{"formula": "thermal ALD of TiSi2 on Si-terminated C54 TiSi2(111) using Ti(N(CH3)2)4 followed by SiH2I2", "case": "doses: 10 Pa for 2 s then 100 Pa for 10 s, with 5 s purges", "xc": "a mean-field microkinetic model on optB88-vdW//rev-vdW-DF2 (worse than guessing on published processes)", "remark": "this model missed its lab check; growth from the precursor alone may be false; the model has no sink for the precursor's carbon, so any that stays limits growth; saturation is unsure, as dense layers rebuild the surface; no growth of TiSi2, with solid SiC favoured; that may be false, as this functional puts deposition too far uphill; the precursor alone deposits more if its residues can form a compound", "net GPC (Si, 200 °C) [atoms/nm²]": 0.00, "net GPC (Ti, 200 °C) [atoms/nm²]": 0.00, "net GPC (Si, 300 °C) [atoms/nm²]": 0.0077, "net GPC (Ti, 300 °C) [atoms/nm²]": 0.00, "net GPC (Si, 400 °C) [atoms/nm²]": 0.026, "net GPC (Ti, 400 °C) [atoms/nm²]": 0.013}
{"formula": "thermal ALD of WSi2 on the Si-terminated (112) face of WSi2 in its tetragonal structure (WOF4 pulse then SiH3CH3 pulse)", "case": "doses: 10 Pa for 2 s then 100 Pa for 10 s, with 5 s purges", "xc": "a mean-field microkinetic model on r²SCAN+rVV10//rev-vdW-DF2 (worse than guessing on published processes)", "remark": "this model missed its lab check; some by-products' volatility is assumed; saturation is unsure, as dense layers rebuild the surface; no growth of WSi2, with solid SiO2 favoured; that may be false, as this functional puts deposition too far uphill; not yet steady", "net GPC (Si, 200 °C) [atoms/nm²]": -0.037, "net GPC (W, 200 °C) [atoms/nm²]": 0.039}
{"formula": "thermal ALD of TaSi2 on Si-terminated TaSi2(10-12) from Ta(CH3O)5, then SiCl4, then H2", "case": "doses: 10 Pa for 2 s then 100 Pa for 10 s then 100 Pa for 10 s, with 5 s purges", "xc": "a mean-field microkinetic model on r²SCAN+rVV10//rev-vdW-DF2 (worse than guessing on published processes)", "remark": "this model missed its lab check; growth from the precursor alone may be false; the model has no sink for the precursor's carbon, so any that stays limits growth; saturation is unsure, as dense layers rebuild the surface; no growth of TaSi2, with solid C favoured; that may be false, as this functional puts deposition too far uphill; not yet steady", "net GPC (Si, 200 °C) [atoms/nm²]": 0.019, "net GPC (Ta, 200 °C) [atoms/nm²]": 0.00}